DFT results

h-boron nitride (P6_3/mmc), N_B, at the measured lattice, charge +2, atom: B with 3 N at 1.41 to 1.52 Å, 2.5 Å from the defect
functional: PBEsol ΔSCF on r2SCAN geometries
remark: such values missed their lab check, which had only other elements; less sure, as charge may have moved towards the hole
B 1s core-electron binding energy shift (ΔCEBE) relative to the pristine lattice: 2.56 eV

4H-silicon carbide, (Cl_C–B_Si) defect complex, 4H polytype, charge +2, on the Si site with 4 C at 1.88 to 1.89 Å and the C site with 4 Si at 1.88 to 1.90 Å, atom: B with 3 C at 1.64 to 1.65 Å, part of the defect
functional: HSE06 ΔSCF on r2SCAN geometries
remark: such values missed their lab check, which had only other elements
ΔEB(B 1s) relative to B_Si (q = -1): 1.92 eV